compound & space group & system & method & work function Φ [eV] \\
\hline
Cu5Al2Si & I4/mmm & (100) face, 5.6 Å film & LDA & 4.75 \\